Simulation summary

At the r²SCAN on HSE06 geometries level, the V(Si)–P(Si) complex in 4H-silicon carbide (space group P6₃mc) (4H polytype, charge -1, spin 1, on the hexagonal site of Si and the quasi-cubic site of Si, about Cs symmetry, nucleus: C with 4 Si at 1.88 to 1.91 Å, 2.95 Å from the atom with the most spin, mean of 2 alike) (remark: in a test radical the isotropic part was over 25% off the all-electron value) shows an A_iso(¹³C) of 8.51 MHz and a ¹³C anisotropic hyperfine parameter b (A∥ = a + 2b) of 2.81 MHz.
According to PBEsol on HSE06 geometries, F(C) in carbon (space group Fd3̄m) (charge -1, spin 1, about C3v symmetry, nucleus: C with 4 C at 1.48 to 1.56 Å, 1.48 Å from the atom with the most spin, mean of 6 alike) has an A_iso(¹³C) of -7.53 MHz, a ¹³C anisotropic hyperfine parameter b (A∥ = a + 2b) of 0.70 MHz and a Voronoi spin population of the atom of 0.002 electrons.